Task: estimate the r2SCAN meta-GGA result for β-chromium arsenate.
Answer: volume 11 Å³ per atom

Task: estimate the r2SCAN meta-GGA result for tetragonal PbY₅Te₄ (#87).
Answer: volume 30 Å³ per atom

Task: estimate the r2SCAN meta-GGA result for CaPtGa3 (I4mm).
Answer: volume 19 Å³ per atom

Q: What does r2SCAN meta-GGA give for tetragonal Co₃Zn₅ (#123)?
A: The volume is 13 Å³ per atom.

Q: What does r2SCAN meta-GGA give for Ba3Sn2 (P4/mbm)?
A: The volume is 43 Å³ per atom.

Task: estimate the r2SCAN meta-GGA result for tetragonal La₂Pd₄Si₃P (#99).
Answer: volume 18 Å³ per atom

Q: What does r2SCAN meta-GGA give for monoclinic Pd₁₆B₃ (#15)?
A: The volume is 14 Å³ per atom.

Q: What does HSE06 hybrid DFT give for orthorhombic Na₂Mo₂O₇ (sodium dimolybdate) (#64)?
A: The volume is 15 Å³ per atom.